DFT results

| Formula | Space group | System | Method | Remark | Magnetization M [μB/atom] | expt. |
|---|---|---|---|---|---|---|
| Co2SiO4 | P2_1/c | - | PBE+U | - | 0.00 | - |
| L12 PtNi3 | Pm-3m | - | SCAN | - | 0.74 | saturation moment per atom = 0.415 μB (Cu3Au type, 0 K, ordered state) |
| sodium lithium vanadium oxide NaLiVO2 | Cm | - | PBE | - | 0.00 | - |
| TiVSe2Te2 | - | 2D sheet, biaxial in-plane strain ε = +2% | LDA | - | 0.19 | - |
| Rh-Ni compound RhNi | R-3m | - | WC | - | 0.56 | - |
| Sr2RuFeO6 | P4/mmm | - | PBEsol | doubtful | 0.47 | - |
| Co-Cu-Al compound Co2CuAl | P3m1 | - | PBE | - | 0.75 | - |
| lanthanum nickel titanium oxide La2NiTiO6 | P4/mmm | - | LDA | - | 0.05 | - |
| AlBiFe2O6 | R3 | - | r2SCAN+rVV10 | - | 0.60 | - |
| vanadium chromium selenide VCrSe2 | C2/m | -2.4% axial strain in the [010] direction | PBE | - | 0.00 | - |
| Mo-Fe compound MoFe | P4/mmm | - | r2SCAN | - | 1.03 | - |
| kappa-carbide Fe3AlC | - | - | WC | - | 0.61 | - |
| β-Mn2V2O7 | C2/m | +1.2% uniaxial strain along [010] | SCAN | - | 0.91 | - |
| CoIr2 | P-3m1 | +3% biaxial strain in the (0001) plane | PBE | - | 0.55 | - |
| iron nickel boride Fe3NiB4 | Pmn2_1 | - | SCAN | - | 0.53 | - |
| perovskite YVO3 | Pnma | - | HSE03 | - | 0.40 | - |